{"compound": "In3 La1 Mg1 Pt1", "space_group": "Pmma, no. 51", "method": "MACE-MPA-0 (machine-learned potential)", "remark": "without LO-TO splitting", "highest phonon wavenumber at q = 0 (without LO–TO splitting) [1/cm]": 313}
{"compound": "Al1 Fe2 Ga1 Ir4", "space_group": "P4/mmm, no. 123", "method": "MACE-MPA-0 (machine-learned potential)", "remark": "without LO-TO splitting", "highest phonon wavenumber at q = 0 (without LO–TO splitting) [1/cm]": 309}